DFT results

1. MgRb$_{2}$SiS$_{4}$ (I-42m, no. 121): DFT-PBEsol computed energy band gap 3.5 eV